DFT results

Crystal & Space group & System & Theory & Remark & Result & expt. \\
\hline
PtAu & P4/mmm & 1:1 superlattice & DFT-PBE & doubtful & density of states within about 0.4 eV of the Fermi level 0.835 states/eV per atom & - \\
Pt3As & I4/mmm & - & PET-OMat-S (machine-learned potential) & - & formation energy 0.0 eV/atom & - \\
CaAl$_{2}$PbSi & P3m1 & - & PBE+D3(BJ) & - & theoretical band gap 0.0 eV & - \\
ordered Mg$_{0.5}$Zn$_{0.5}$S$_{0.25}$Se$_{0.5}$Te$_{0.25}$ & Fmm2 & 1:1 superlattice & DFT-PBE & - & density 4.003 g/cm³; mean distance to the nearest neighbour 2.477 Å; lattice constant a 8.350 Å; lattice constant b 8.359 Å; lattice constant c 11.81 Å; mean distance from Zn to its 4 nearest neighbours 2.522 Å & - \\
V2TaNbO8 & P-4m2 & 1 + 1 superlattice & DFT-PBE & doubtful: it includes the strain energy of another functional's geometry & formation energy -2.5 eV/atom & - \\
thorium nitride bromide & P4/nmm & - & r²SCAN+SOC & doubtful & hole mass (harmonic mean over directions) 1.034 m_e & - \\
Ag2InSn & P2/m & 1 + 1 superlattice & PET-OMat-S (machine-learned potential) & - & shear modulus (Hill average) 10.78 GPa; Young's modulus (Hill average) 30.23 GPa; Poisson's ratio (Hill average) 0.402; longitudinal speed of sound in a polycrystal 2.804 km/s; transverse speed of sound in a polycrystal 1.135 km/s; elastic Debye temperature 136.0 K & - \\
BaSrZrSnO6 & Pmm2 & 2 + 2 superlattice & DFT-r2SCAN & doubtful: it includes the strain energy of another functional's geometry & formation energy -3.0 eV/atom & - \\
NaLiAs2Se4 & Cm & 2 + 2 superlattice & DFT-PBEsol & - & formation energy -0.5 eV/atom & - \\
AgAuTl$_{2}$O$_{4}$ & P$\bar{6}$m2 & - & DFT-PBEsol & doubtful & density of states within about 0.4 eV of the Fermi level 0.172 states/eV per atom & - \\
Fe4NiPtB6 & Amm2 & 1/1 superlattice & DFT-r2SCAN & - & magnetic moment 0.5 μB/atom & - \\
HfZrC2 & P-6m2 & - & DFT-r2SCAN & doubtful: it includes the strain energy of another functional's geometry & formation energy -0.9 eV/atom & - \\
MnCoPt$_{2}$Pd$_{2}$Ni$_{2}$ & Pmmm & 2:2 superlattice & DFT-PBEsol & - & density 13.30 g/cm³; mean distance to the nearest neighbour 2.608 Å; lattice constant a 3.619 Å; lattice constant b 3.774 Å; lattice constant c 15.25 Å; mean distance from Mn to its 12 nearest neighbours 2.656 Å & - \\
Ag2YInTe4 & P2221 & 2 + 2 superlattice & DFT-PBE & - & volume 37 Å³/atom & - \\
arsenic sulfoiodide & Pnma & - & PET-OMat-S+D3(BJ) (machine-learned potential) & - & volume 27 Å³/atom & - \\
tin(IV) selenide & - & nanosheet, bilayer, parallel stacking, Se above subsurface Se & PBE+D3(BJ) & - & electron affinity 5.3 eV & - \\
InPN$_{2}$ & - & nanosheet, double layer, interlayer rotation 180°, N–N eclipsed across the interface & PBE+D3 & - & density of states within about 0.2 eV of the Fermi level 0.212 states/eV per atom & - \\
Hf$_{3}$CN & R$\bar{3}$ & - & DFT-PBEsol & doubtful & formation energy -1.2 eV/atom & - \\
Bi$_{4}$O$_{4}$TeS & P4/nmm & 2:2 superlattice & DFT-PBE & - & formation energy -0.9 eV/atom & - \\
ordered In$_{0.5}$Ga$_{0.5}$S & - & nanosheet, bilayer, 180° twist, S on top of In & PBEsol+D3(BJ) & doubtful & ionization potential 6.3 eV & - \\
ZrPdSn & F-43m & - & DFT-PBEsol & - & lattice constant a 6.310 Å; density 8.363 g/cm³; mean distance to the nearest neighbour 2.732 Å; mean distance from Zr to its 4 nearest neighbours 2.732 Å & a = 6.321 Å (AgAsMg type, powder), density = 8.32 g/cm³ (AgAsMg type, powder, X-ray density) \\
Pt$_{2}$NiPdSi$_{2}$ & P$\bar{4}$m2 & 1:1 superlattice & rSCAN & - & volume 15 Å³/atom & - \\
Fe$_{2}$Co$_{2}$PdPtNi$_{2}$ & Pmmm & 1:1 superlattice & DFT-PBEsol & - & volume 12 Å³/atom & - \\
ordered Si$_{0.5}$Ge$_{0.5}$ & Pmma & 4:4 superlattice & SevenNet-0 (machine-learned potential) & - & bulk modulus 68 GPa & - \\
InGaAsBi & Pmm2 & - & PET-MAD-S 1.6 (machine-learned potential) & - & formation energy -0.2 eV/atom & - \\
ordered Hf$_{0.25}$Zr$_{0.25}$Ti$_{0.5}$Ge & Pmm2 & 1:1 superlattice & DFT-PBEsol & - & theoretical band gap 0.0 eV & - \\
ZrNbCN & P4/nmm & 2:2 superlattice & DFT-PBEsol & - & density of states within about 0.4 eV of the Fermi level 0.358 states/eV per atom & - \\
ordered CoNiSi$_{1.5}$Ge$_{0.5}$ & Pm & - & DFT-PBE & - & formation energy -0.5 eV/atom & - \\
ordered ZnS$_{0.5}$Te$_{0.25}$Se$_{0.25}$ & P$\bar{4}$m2 & 1:1 superlattice & DFT-PBE & - & formation energy -0.7 eV/atom & - \\
ordered InSe$_{0.5}$S$_{0.5}$ & - & nanosheet & r²SCAN+D3(BJ) & doubtful & electron affinity 4.2 eV & - \\
ordered Mo$_{0.5}$W$_{0.5}$S$_{1.5}$Se$_{0.5}$ & P3m1 & 1:1 superlattice & PBE+D3(BJ) & - & hole mass (harmonic mean over directions) 0.727 m_e & - \\
NbMoCSi & P3m1 & - & DFT-r2SCAN & - & formation energy -0.2 eV/atom & - \\